Computed values

formula, space group, theory, volume [Å^3/atom]
cubic VFe2Al, "Fm-3m, cubic", PBEsol, 11